According to r2SCAN on r2SCAN+rVV10 geometries, a surface Si atom (bonded to 3 Si, and to Br of the adsorbate; 0.1 Å below the adsorbate-free surface's top heavy atom) beside reacted Br2 (split into 2 × Br (on Si)) on Si(111) with a full monolayer of H, one bound to each top Si atom (0.87 nm⁻² coverage) (remark: other products may be lower) has a Bader atomic charge q(Si) in the electronic ground state of 0.49 e and a QTAIM charge of Si in the presence of the core hole, including the hole's charge of -0.85 e. At the RPBE//rev-vdW-DF2 level, HCO on Mo(321) with 5.4 preadsorbed I atoms per nm² (surface cell area 1.11 nm²) (remark: the same calculation in rev-vdW-DF2 missed its lab check on clean surfaces) shows a formation energy (gas-phase references: CH₄, H₂O, H₂) of 1.95 eV and a change in E_ads with respect to the pristine surface (positive = less strongly bound) of 1.06 eV. At the DFT-HSE06 level, Ge on Al's site in alpha-Al2O3 [R-3c] (net spin 0 μB at charge -1 and 1 μB at charge -2) (remark: one charge is never the lowest (negative U); from an extrapolated curve; such values missed their lab check) shows a relaxation energy in charge state -2, from the equilibrium geometry of charge state -1 of 1.83 eV and a Huang–Rhys S of the final charge state -2 after a vertical transition at the geometry of charge state -1 of 61. At the DLPNO-CCSD(T)/CBS//B3LYP-D4 plus ωB97M-V/SMD solvation level, aqueous hydrolysis of the B-N bond in the boron nitride cluster model B(OH)₂-NHBH₂ (neat H₂O, 3 added explicit H₂O, associative route other than the lowest-lying one located) (remark: this method missed its lab check; a structure keeps a stray imaginary mode) shows a Gibbs energy of activation at 25 °C taken as the largest increase from the reactants or any preceding minimum of 113.5 kJ mol⁻¹. According to HSE06 on r2SCAN geometries, an O atom (bonded to 3 In and 1 Zn; 3.84 Å from the defect) at interstitial H (charge +1; as a hydroxyl; nearest metals In at 2.5 Å, Zn at 2.5 Å, In at 2.6 Å, In at 2.8 Å and In at 3.0 Å) in amorphous 4:1:1 indium-gallium-zinc oxide (remark: such values missed their lab check; a learned potential made the glass; the sign means little, as η is near 1) has a nuclear quadrupole coupling constant C_Q of ¹⁷O of 2.77 MHz. According to r2SCAN+rVV10, the reaction AsH3(g) → AsH2* + H* (dissociative adsorption; AsH2 goes to the Al atom and H to the N atom) at two bonded surface atoms (bare Al and bare N) on pristine (112̄0) facet of AlN (1.07 nm² supercell) (remark: this method missed its lab check on barriers; a higher saddle may lie on the way) has an intrinsic activation energy (adsorbed state to transition state) of 0.97 eV, a transition-state energy relative to the separated reactants of 0.07 eV and a reverse activation barrier Ea,r of 1.57 eV. According to RPBE ΔSCF on r2SCAN+rVV10 geometries, a Cl atom (bonded to Si, and to 3 Ta of the surface) of intact adsorbed SiMe3Cl on Ta(110) (clean surface) (0.81 nm⁻² coverage) (remark: not checked against measurements; at best metastable, as a reacted form is lower) has a core-level Cl 2p3/2 binding-energy shift (relative to Cl bonded to Si in gaseous SiMe3Cl, after adding the adsorbate-free surface's work function) of 0.29 eV. At the harmonic transition-state theory on r2SCAN+rVV10//rev-vdW-DF2 level, the elementary step H₂O* + Cl* → HCl* + OH* on Al/Ru-terminated RuAl(110) (remark: the same calculation in rev-vdW-DF2 missed its lab check on barriers; the slab's lower magnetic state isn't used) shows a log10 k_fwd (s⁻¹ per site, unit coverages) at 200 °C of 3.4, a log10 k_fwd (s⁻¹ per site, unit coverages) at 300 °C of 5.0, a log10 k_fwd (s⁻¹ per site, unit coverages) at 400 °C of 6.1 and a log10 of the site-normalized backward rate constant in s⁻¹ at unit coverages, 300 °C of 11.5.